beta-Ga2O3 (C2/m), silver interstitial
functional: r2SCAN with HSE06 band edges
remark: a lower state may be missing
highest stable charge: 3 e
lowest stable charge: 0.00 e

outward diffusion of O at the Cu(100) surface, 1.7 O atoms/nm², from its most stable site 2.15 to 4.3 Å deep to that up to 2.15 Å deep
functional: BEEF-vdW + harmonic transition-state theory on rescaled rev-vdW-DF2 geometries and vibrations
log10 of the rate constant in s⁻¹ (200 °C): 7.4
log10 of the rate constant in s⁻¹ (300 °C): 8.3
log10 of the rate constant in s⁻¹ (400 °C): 9.0

alpha-quartz SiO2, oxygen-site selenium, charge +1, spin 1/2, about C1 symmetry, nucleus: O with 2 Si at 1.60 to 1.63 Å, 2.96 Å from the atom with the most spin
functional: HSE06
isotropic ¹⁷O hyperfine coupling a: -5.54 MHz
axial ¹⁷O hyperfine coupling b (A∥ = a + 2b): -4.00 MHz
quadrupole coupling eQVzz/h of ¹⁷O: -5.05 MHz
field-gradient asymmetry η: 0.16
net spin on the atom (in its Voronoi cell): 0.024 electrons
net s spin on the atom (in its PAW sphere): 0.001 electrons

amorphous ZrO2, reaction Zr-O + H2 → Zr-H + H-O of one molecule with one Zr-O bond, at one 2.02 Å bond picked as typical, with the attacked Zr bonded to 7 O, and the leaving O to 3 Zr at angles of 107° and 145° to the bond
functional: r2SCAN+rVV10
remark: barely checked against measurements; a learned potential made the glass; other bonds change too; probably about 0.2 eV too low, to judge by coupled cluster on molecules; the search is unsure in glasses with a metal; the attacked bond doesn't fully break
transition-state energy (relative to the free gas and the empty glass): 2.23 eV

gas-phase reaction RuO4 + B(OH)(OSiH3)2 → RuO3(OB(OSiH3)2)(OH), second reactant: a molecular model of boron's hydroxyl; surface modeled: silica
functional: PBE0-D3(BJ)//ωB97X-D3(BJ)
remark: not checked against measurements
activation enthalpy at 298 K (from separated reactants, singlet path): 118.0 kJ/mol

gas-phase reaction Se(SiMe3)2 + NH3 → Se(SiMe3)(NH2) + SiHMe3
functional: CCSD(T)//PBE0-D3(BJ)
remark: not checked against measurements
reaction enthalpy at 298 K: 171.5 kJ/mol

SiCl3CH2CHCH2 adsorbed on Si-terminated IrSi(011) (axes b < a < c)
functional: r2SCAN+rVV10//rev-vdW-DF2
remark: the same calculation in rev-vdW-DF2 missed its lab check
adsorption energy (negative if bound): -1.60 eV
formation energy (against CH4(g), SiH4(g), HCl(g) and H2(g)): -0.94 eV

hydrogen-covered 2×1 silicon (001) surface, band of the bend of SiH bonded to three Si (mixed with the rock of BH2 bonded to Ge and Si; the lower in wavenumber of 2 such; one mode per cell) at the reacting site after the step BH3(g) + H* → BH2* + H2(g) (at a surface Ge atom next to Si), cell area 2.4 nm²
functional: rev-vdW-DF2
remark: not checked against measurements; the product may have lower forms
infrared intensity (per cell, field normal to the surface): 0.0 km/mol

one added water molecule (whole or as two hydroxyls) in amorphous Ga-Zn oxide (Ga:Zn = 1:5), at a site beside a void where it rests at charge 0 as two hydroxyls, with O bonded to Ga at 1.90 Å, Zn at 2.01 Å, Zn at 2.10 Å, and O bonded to Zn at 1.95 Å, Zn at 2.06 Å, Fermi level at the conduction band minimum, against water vapour
functional: HSE06 (relaxed in HSE06)
remark: a learned potential made the glass; not checked against measurements, and a related check on crystals missed; without dispersion; one site in one model
formation energy (charge 0): -1.32 eV

O interstitial at the asymmetric 22° (10 -9 -1 7)/(5 -11 6 7) grain boundary in hcp Ru, site ranked 100 of 136 by stability with a machine-learned interatomic potential (1 = most stable), 0.84 solute atoms/nm²
functional: LAK + Landauer transport
remark: the same calculation in r2SCAN missed its lab check on pure metals' clean boundaries
specific resistance added to the clean boundary's: 0.043 fΩ m²
specific resistance: 0.707 fΩ m²
mean electron reflection probability (incident from the (10 -9 -1 7) grain): 52.4 %
mean electron reflection probability (incident from the (5 -11 6 7) grain): 53.5 %
Landauer conductance per area: 0.7491 ×10¹⁵ S/m²

brookite TiO2 with 1 Ba for Ti and 1 O vacancy in 16 formula units, lowest arrangement found, stress-free
functional: HSE06 on r2SCAN+rVV10 geometries
remark: the same calculation in r2SCAN+rVV10 missed its lab check; the rutile cell is partly reconstructed; the rutile cell can't hold a distortion that may lower it; the brookite cell is partly reconstructed; these methods wrongly put other TiO2 phases below rutile; the brookite cell's phonons weren't tested
energy relative to the rutile phase: -64.9 meV per formula unit

the gas-phase ion-pair formation e⁻ + SiF(NCO) → SiF⁺ + NCO⁻ + e⁻
functional: CCSD(T)//ωB97X-D3(BJ)
remark: not checked against measurements
thermochemical threshold energy at 0 K: 8.71 eV

Cl on O's site in a stack of amorphous HfO2 and amorphous SiO2 between TiN(001) electrodes with 1.7 more O per nm², interface 1 (electrode/a-HfO2), 2.4 Å from the electrode's outer plane, site bound to 2 Hf + 1 Ti, 8.6×10¹³ /cm²
functional: LAK
remark: one site in one model; includes a wider rearrangement of the stack; only its sign was checked against measurements
shift of the electron barrier (positive if the effective work function rises): -0.29 eV

rock-salt MgO with 4 Be for Mg in 16 formula units, one quasi-random cell, (001) film at -1% biaxial strain, space group P1, pseudocubic axes a ≤ b
functional: LDA
remark: not checked against measurements
lattice constant a: 4.072 Å
lattice constant b: 4.074 Å
lattice constant c: 4.172 Å
volume per formula unit: 17.29 Å³
largest deviation of a cell angle from 90°: 1.3 degrees

a free-standing (101) film of 8 cation layers cut from polar orthorhombic (Pca21) Hf0.5Zr0.5O2, polar axis c, Hf and Zr in alternate planes, at -1.5% biaxial strain, with 1 × (OH⁻ added on the positive face and H⁺ added on the negative face) per 36 Å² cell
functional: r2SCAN+rVV10
remark: not checked against measurements
effective coordination number in cation layer 7 (counted from the polarization's positive face): 6.5
effective coordination number in cation layer 8 (counted from the polarization's positive face): 5.1

gas-phase electron-impact dissociative ionization e + GaHBr2 → GaBr2⁺ + H + 2e
functional: r2SCAN-D4//ωB97X-D3(BJ)
remark: not checked against measurements
thermochemical threshold energy at 0 K: 11.01 eV